First-principles data

formula; symmetry; system; theory; remark; result
La6RhSn2; P31m; neutral La vacancy (12-fold site), 27-atom cell, from the pure elements; DFT-PBEsol; -; E_f 1.59 eV
hexagonal Sn2GaInCu12; P-6m2; -; MACE-MPA-0 (machine-learned potential); -; V/N 14.0 Å³ per atom
monoclinic Sn5AlZr10; C2; middle pair; DFT-HSE06; -; density of electronic states g(E) within roughly 0.4 eV on either side of the Fermi level 0.435 states/eV per atom
trigonal ordered PtSe1.8Te0.2; P3m1; neutral vacancy on the Se sublattice (site 6 of 9), 60-atom cell; rVV10; -; density of electronic states g(E) within roughly 0.4 eV on either side of the Fermi level 0.323 states/eV per atom
monoclinic FeSeO (010) surface; P2_1/c; 10.3 Å film; DFT-r2SCAN; doubtful; WF 5.23 eV
tetragonal Cu5Pd2Rh (100) surface; I4/mmm; 3.8 Å film; DFT-HSE06; -; density of electronic states g(E) within roughly 0.2 eV on either side of the Fermi level 0.404 states/eV per atom
tetragonal Ti2TaO6 (001) surface; P4_2/mnm; 13.4 Å film; DFT-PBEsol; doubtful; WF 3.38 eV
trigonal PrLi3Sb2; P-3m1; -; HISS; -; "density of electronic states g(E) within roughly 0.4 eV on either side of the Fermi level 0.020 states/eV per atom; maximum local spin moment 2.013 μ_B"
Rb2MgCl2I2; I4/mmm; (100) surface, 10.2 Å film; DFT-HSE06; -; E_vac − E_CBM 1.82 eV
orthorhombic Bi2RuTiO8; Amm2; -; SevenNet-0 (machine-learned potential); -; V/N 13.6 Å³ per atom
tetragonal Cu3AsS4; I-42m; Pb-on-As substitution, 1 in 4; DFT (LDA); -; density of electronic states g(E) within roughly 0.4 eV on either side of the Fermi level 0.347 states/eV per atom
tetragonal NaCsSb; I4/mmm; -; DFT-HSE06; -; calculated smallest direct gap 0.542 eV
orthorhombic Ni5Si; Cmmm; -; DFT-r2SCAN; -; net magnetization 0.31 Bohr magnetons per atom
orthorhombic Cu5Pd6Ge (010) surface; Cmmm; 18.9 Å film; DFT-r2SCAN; -; "average nearest-neighbor distance 2.550 angstrom; slab thickness d between the centres of the outermost atoms 17.18 angstrom; shortest interatomic contact 2.495 angstrom"
orthorhombic ordered Mg0.5Hg0.5Te (100) surface; Pmn2_1; 11.5 Å film; WC; -; calculated band-gap energy 1.46 eV
SnGe2Si5; Pmm2; neutral Ge vacancy (site 2 of 2), 32-atom cell, from the pure elements; DFT-PBEsol; -; E_f 2.63 eV